Q: What does r2SCAN give for a neutral Zn vacancy (next to 2 Se and 2 Te) in Cd4Zn2Se5Te in Cm (36-atom cell) (remark: doubtful: the moment doesn't fit the electron count, so bands are partly filled on this k-mesh)?
A: The total spin magnetic moment of the cell is 0.888 μ_B and the max. atomic spin moment ms is 0.155 μ_B.

Task: estimate the LDA result for an indium atom occupying a cadmium lattice site (In_{Cd}) (next to 1 S and 3 Se) in MgCd5S2Se4 in R3, #146 (on 1 of 10 sublattice sites) (remark: doubtful: the moment doesn't fit the electron count, so bands are partly filled on this k-mesh).
Answer: total spin magnetic moment of the cell 0.670 μ_B and max. atomic spin moment ms 0.121 μ_B

Q: What does r2SCAN+rVV10 give for Cs substituting for Rb (10-fold site) in Rb5CoTeO2 in P4/mmm (1 in 20)?
A: The total spin magnetic moment of the cell is 8 μ_B and the max. atomic spin moment ms is 1.769 μ_B.

Q: What does r2SCAN give for In substituting for Pb in CaPbF6 in Fm-3m (1 in 4)?
A: The total spin magnetic moment of the cell is 1 μ_B and the max. atomic spin moment ms is 0.150 μ_B.

Q: What does r2SCAN+D3(BJ)-ATM give for a neutral F vacancy in FrRuF6 in R-3m (24-atom cell)?
A: The total spin magnetic moment of the cell is 8 μ_B and the max. atomic spin moment ms is 1.832 μ_B.

Q: What does r2SCAN give for Au substituting for Mg in Mg2ZrO4 in I41/amd (1 in 8)?
A: The total spin magnetic moment of the cell is 1 μ_B and the max. atomic spin moment ms is 0.525 μ_B.

Q: What does r2SCAN give for an antimony atom occupying a zinc lattice site (Sb_{Zn}) in BeZn3Se4 in P-43m, #215 (on 1 of 12 sublattice sites)?
A: The total spin magnetic moment of the cell is 1 μ_B and the max. atomic spin moment ms is 0.335 μ_B.

Task: estimate the BEEF-vdW result for a neutral In vacancy in InGaP2 in R-3m (32-atom cell) (remark: doubtful: the moment doesn't fit the electron count, so bands are partly filled on this k-mesh).
Answer: total spin magnetic moment of the cell 0.557 μ_B and max. atomic spin moment ms 0.057 μ_B